DFT results

formula, symmetry, theory, remark, result
Mn2RhTe6, C2/m, r2SCAN+rVV10, -, cell volume per atom 25.6 A^3/atom
Ag2HgO4Si, #82, DFT-HSE06, or more, "minimum vertical separation between the two lowest conduction bands near the CBM (HSE06) 3 eV; minimum vertical separation between the two lowest conduction bands near the CBM (HSE06, up to 5 eV) 5.00 eV"